{"formula": "ZnIrTaO₆", "sg": "P4₂nm, No. 102", "xc": "r2SCAN", "ΔH_f [eV/atom]": -1.8}
{"formula": "Hf₂CoPd", "sg": "C2/m, No. 12", "xc": "r2SCAN", "magnitude of m_s(Co) with SOC [Bohr magnetons]": 0.75}
{"formula": "Na₄Al₃Si₃O₁₂I", "sg": "P-43n, No. 218", "xc": "r2SCAN", "Al 3p PDOS per atom integrated over occupied states": 0.7, "VBM-referenced center of mass of the occupied Al 3p partial DOS [eV]": -3.73, "Si 3p PDOS per atom integrated over occupied states": 0.9, "VBM-referenced center of mass of the occupied Si 3p partial DOS [eV]": -4.25, "O 2p PDOS per atom integrated over occupied states": 5.2, "VBM-referenced center of mass of the occupied O 2p partial DOS [eV]": -2.67}
{"formula": "K₃FeCl₅", "sg": "I422, No. 97", "xc": "r2SCAN+U+rVV10 shifted to the HSE06 gap", "ordinary-ray index of refraction at a wavelength of 589 nm": 1.67, "refractive index n in the crystallographic c direction at λ = 589 nm": 1.68}
{"formula": "KNaPdTe₂", "sg": "Cmc2₁, No. 36", "xc": "r2SCAN+rVV10", "NN Pd–Te separation [angstrom]": 2.65, "NN Na–Te separation [angstrom]": 3.15, "NN K–Te separation [angstrom]": 3.38}
{"formula": "Ni₂Ge₃", "sg": "Pnma, No. 62", "xc": "r2SCAN", "11 component of the elastic stiffness tensor in Voigt notation [GPa]": 224, "12 component of the elastic stiffness tensor in Voigt notation [GPa]": 99.1, "13 component of the elastic stiffness tensor in Voigt notation [GPa]": 88.1, "22 component of the elastic stiffness tensor in Voigt notation [GPa]": 132, "23 component of the elastic stiffness tensor in Voigt notation [GPa]": 91.5, "33 component of the elastic stiffness tensor in Voigt notation [GPa]": 229}
{"formula": "Ti5VRu6", "sg": "Immm", "xc": "r2SCAN", "volume-specific absorption cross-section σ_abs/V of a small sphere in H₂O (400–700 nm) [μm²/μm³]": 6.3, "volume-specific absorption cross-section σ_abs/V of a small sphere in H₂O (700–1350 nm) [μm²/μm³]": 2.8}
{"formula": "Sc₄CoPt₂", "sg": "R-3m, No. 166", "xc": "r2SCAN", "average volume of scandium atoms by Bader partitioning [Å^3]": 11.4, "average volume of cobalt atoms by Bader partitioning [Å^3]": 18.5, "average volume of platinum atoms by Bader partitioning [Å^3]": 34.2}
{"formula": "HfCrMn", "sg": "Imma, No. 74", "xc": "r2SCAN", "mean atomic volume [A^3/atom]": 16}
{"formula": "YScS3", "sg": "Pnma", "xc": "HSE06", "calculated E_gap [eV]": 2.8}
{"formula": "Y₂Bi₄S₉", "sg": "P-3c1, No. 165", "xc": "r2SCAN+rVV10", "average volume of yttrium atoms by Bader partitioning [Å^3]": 14.9, "average volume of bismuth atoms by Bader partitioning [Å^3]": 22.3, "average volume of sulfur atoms by Bader partitioning [Å^3]": 30.9}
{"formula": "quadruple perovskite BiMn₇O₁₂", "sg": "C2/m, No. 12", "xc": "r2SCAN+U", "volume magnetization μ_0M [T]": 1.56, "spin polarization at E_F [%]": 100}
{"formula": "C₂₀H₁₅NS", "sg": "P2₁, No. 4", "xc": "r2SCAN+rVV10", "E_hull [meV per atom]": 179, "cohesive energy [eV/atom]": 5.30, "density ρ [g/cc]": 1.37}
{"formula": "ScZrCoRh", "sg": "F-43m", "xc": "r2SCAN", "imaginary dielectric function ε_2 (interband only) at 0.5 eV": 67, "imaginary dielectric function ε_2 (interband only) at 0.75 eV": 28, "imaginary dielectric function ε_2 (interband only) at 1 eV": 21, "imaginary dielectric function ε_2 (interband only) at 1.25 eV": 18, "imaginary dielectric function ε_2 (interband only) at 1.5 eV": 15, "imaginary dielectric function ε_2 (interband only) at 2 eV": 20}
{"formula": "PrP₃O₉·3H₂O", "sg": "P-6, No. 174", "xc": "r2SCAN", "mean atomic volume [A^3/atom]": 11}
{"formula": "K₂InTe₂", "sg": "Cmc2₁, No. 36", "xc": "r2SCAN+rVV10", "average volume of potassium atoms by Bader partitioning [Å^3]": 22.9, "average volume of indium atoms by Bader partitioning [Å^3]": 29.9, "average volume of tellurium atoms by Bader partitioning [Å^3]": 54.8}